{"formula": "Sc₂Co₃PtAg₂", "sg": "Fmmm, orthorhombic", "xc": "DFT-PBEsol", "remark": "doubtful: the cell and its end members may not have kept one structure", "energy relative to the composition-weighted average of ScPt₂Ag and ScCo₂Ag in their P4/mmm forms [meV/atom]": 14.21}